Computed values

Within r2SCAN, an O atom (bonded to 2 In and 2 Ga at 1.87 to 2.38 Å) in amorphous InGaZnO4 (a-InGaZnO4) (defect-free, melt-quenched sample 3) (remark: such values missed their lab check; a learned potential made the glass) is found to have a ¹⁷O quadrupolar coupling constant C_Q of -1.78 MHz and an EFG asymmetry parameter η of 0.29.